hexagonal Mn2AsP (space group #187)
functional: r²SCAN
largest spin moment within a sphere: 3.35 μB
best other order less best altermagnet: -108 meV per magnetic atom